Compound, Theory, Remark, Work of separation [J/m²]
Pm-3m NdB6(111) on P-31m CaSb2O6(11-20), r2SCAN+rVV10, this method failed a lab check: work of separation, 2.25